Simulation summary

- hydroxylated monoclinic ZrO₂(1̄11) (bridging OH density 4.5 nm⁻²), band of the torsion of OH bonded to Zr (mixed with the bend of OH bonded to Hf and Zr; one mode per cell) at the reacting site after the step O-HfCl3* + H2O → O-HfCl2(OH)* + HCl (earlier: HfCl4 binds at O-H and loses Cl as HCl), lateral cell size 1.3 nm²: r²SCAN+rVV10 (remark: such values missed their lab check in r2SCAN+rVV10; the product may have lower forms) ω_harm 577 cm-1
- Mo(110) with no preadsorbed species, band of the umbrella of CH3 bonded to In (one mode per cell) at the reacting site after the step InMe3 → InMe2* + Me*, lateral cell size 1.1 nm²: PBEsol (remark: such values missed their lab check in r2SCAN+rVV10; the product may have lower forms) ω_harm 1108 cm-1
- α-cristobalite SiO2(101) with 4.9 single silanols per nm², band of the symmetric W-F stretch of F bonded to W (one mode per cell) at the reacting site after the step O-SiMe3* + WF6 → O-WF5* + SiMe3F (earlier: SiMe3(NMe2) binds at O-H and loses NMe2 as HNMe2), 1.6 nm² cell: r²SCAN+rVV10 (remark: such values missed their lab check in r2SCAN+rVV10; the product may have lower forms; less sure, as it couples to atoms that were held) ω_harm 729 cm-1, harmonic vibrational frequency upon H-to-D isotopic substitution 726 cm-1
- amorphous InGaZnO₄ with a surface OH density of 6.9 nm⁻², band of the bend of OH bonded to Si (one mode per cell) at the reacting site after the step O-Si(SiCl3)Cl2* + H2O → O-Si(SiCl3)Cl(OH)* + HCl (earlier: Si2Cl6 binds at O-H and loses Cl as HCl; SiCl3 = trichlorosilyl), lateral cell size 1.2 nm²: PBEsol (remark: such values missed their lab check in r2SCAN+rVV10; one small patch, and a learned potential made the glass; another conformer than in r2SCAN+rVV10; the product may have lower forms) ω_harm 1181 cm-1
- 4H-SiC (space group P63mc), Mg on Si's site next to Ti on Si's site, 4H polytype, charge -1, C1 symmetry, local vibrational mode: the 2nd highest of 4, mostly of atoms other than the defect's Mg, in a phonon gap: RPBE at r²SCAN's lattice (remark: its lab check passed, but had no case like this) harmonic vibrational wavenumber 677 cm-1
- gallium nitride, F_N-Li_Ga pair, charge 0, Cs symmetry, local vibrational mode: the 3rd highest of 6, mostly of atoms other than the defect's Li and F, in a phonon gap: RPBE at r²SCAN's lattice (remark: its lab check passed, but had no case like this) ω_harm (72-site cell, 1 k-point) 505 cm-1
- β-Si3N4(0001) with 6.0 OH and 6.0 NH per nm², band of the antisymmetric Hf-Cl stretch of Cl bonded to Hf (2 modes per cell) at the reacting site after the step O-H* + HfCl4 → O-HfCl3* + HCl, 1.5 nm² cell: r²SCAN+rVV10 (remark: such values missed their lab check in r2SCAN+rVV10; the product may have lower forms; less sure, as it couples to atoms that were held) intensity-weighted centroid of the harmonic frequencies 395 cm-1, harmonic vibrational frequency upon H-to-D isotopic substitution 397 cm-1
- CuAu-type In₀.₅Ga₀.₅As, Be_Ga center, In and Ga in alternate (001) planes (the real alloy is mostly random), charge -1, D2d symmetry, local vibrational mode: the 2nd highest of 2: r2SCAN harmonic vibrational wavenumber 423 cm-1, ω_harm (64-site cell, 1 k-point) 423 cm-1
- clean Si(001)-(2×1) surface, band of the Si-H stretch of SiH bonded to B, C and two Si (one mode per cell) at the reacting site after the step BH3(g) → BH2* + H* (at the two atoms of one dimer (bare Si and bare C)), lateral cell size 2.4 nm²: rev-vdW-DF2 (remark: the product may have lower forms) ω_harm 2020 cm-1
- Rh(111) with no preadsorbed species, band of the C-C stretch of CH bonded to two C and Rh (mixed with the bend of CH bonded to two C and Rh; the higher in wavenumber of 2 such; 2 modes per cell) at the reacting site before the step C5H5* + H* → CpH (earlier: CpH dissociates at a bond to H), lateral cell size 1.0 nm²: r²SCAN+rVV10 (remark: such values missed their lab check in r2SCAN+rVV10) intensity-weighted centroid of the harmonic frequencies 1302 cm-1, harmonic vibrational frequency upon H-to-D isotopic substitution 1248 cm-1
- amorphous HfO₂ with a surface OH density of 6.7 nm⁻², band of the Hf-O stretch of OH bonded to two Hf (mixed with the Hf-Cl stretch of Cl bonded to Hf; the lower in wavenumber of 2 such; one mode per cell) at the reacting site after the step O-HfCl3* + H2O → O-HfCl2(OH)* + HCl (earlier: HfCl4 binds at O-H and loses Cl as HCl), lateral cell size 1.2 nm²: r²SCAN+rVV10 (remark: such values missed their lab check in r2SCAN+rVV10; one small patch, and a learned potential made the glass; the product may have lower forms; less sure, as it couples to atoms that were held) ω_harm 349 cm-1, harmonic vibrational frequency upon H-to-D isotopic substitution 346 cm-1
- 2×1-reconstructed (001) face of Si₀.₂₅Ge₀.₇₅ otherwise covered with hydrogen, band of the symmetric B-H stretch of BH2 bonded to two Si (one mode per cell) at the reacting site after the step B2H6(g) → BH3* + BH3(g) (at the two atoms of one dimer (bare Si and bare Si)), lateral cell size 2.5 nm²: rev-vdW-DF2 (remark: the product may have lower forms) ω_harm 2453 cm-1
- saturated AlN(101̄0) with one Al–OH bond per topmost Al and one N–H bond per topmost N, band of the rock of CH3 bonded to Si (mixed with the bend of OH bonded to Al; the higher in wavenumber of 2 such; 4 modes per cell) at the reacting site after the step O-H* + SiMe3(NMe2) → O-SiMe3* + HNMe2, lateral cell size 0.9 nm²: PBEsol (remark: the product may have lower forms) intensity-weighted centroid of the harmonic frequencies 840 cm-1
- hydroxylated α-Al2O3(0001), with 15.3 bridging OH per nm², band of the rock of CH3 bonded to Si (the 2nd highest in wavenumber of 3 such; 2 modes per cell) at the reacting site before the step O-SiMe3* + AlMe3 → O-AlMe2* + SiMe4 (earlier: SiMe3(NMe2) binds at O-H and loses NMe2 as HNMe2), 1.4 nm² cell: PBEsol (remark: such values missed their lab check in r2SCAN+rVV10) intensity-weighted centroid of the harmonic frequencies 729 cm-1
- zinc-blende Si₀.₅Ge₀.₅, C_Si-V_Si pair, an ordered alloy, charge -1, Cs symmetry, local vibrational mode: the 3rd highest of 3: r2SCAN (remark: the ground state's spin is unsure; a nearby empty level may soften the modes too much; the cell may be too small) harmonic vibrational wavenumber 501 cm-1, ω_harm (64-site cell, 1 k-point) 529 cm-1, ω_harm (¹²C → ¹³C at the defect's C) 483 cm-1
- zinc telluride, Al_Zn-N_Te pair, charge 0, C3v symmetry, local vibrational mode: the 2nd highest of 4 found about its light atoms, 2-fold degenerate: HSE06 at r²SCAN's lattice (remark: further local modes may be missing) ω_harm (64-site cell, 1 k-point) 458 cm-1
- H-terminated Ge(111) (one H per surface Ge atom), band of the symmetric Si-C stretch of CH3 bonded to Si (one mode per cell) at the reacting site after the step Ge-H* + SiMe3(NMe2) → Ge-SiMe3* + HNMe2, lateral cell size 1.2 nm²: PBEsol (remark: the product may have lower forms) ω_harm 616 cm-1
- Ru(0001) with no preadsorbed species, band of the in-plane vibration of H bonded to three Ru (2 modes per cell) at the reacting site after the step RuCp2 → C10H9Ru* + H* (RuCp2 dissociates at a C-H bond of a ring), lateral cell size 1.0 nm²: rev-vdW-DF2 (remark: such values missed their lab check in r2SCAN+rVV10; the product may have lower forms) intensity-weighted centroid of the harmonic frequencies 779 cm-1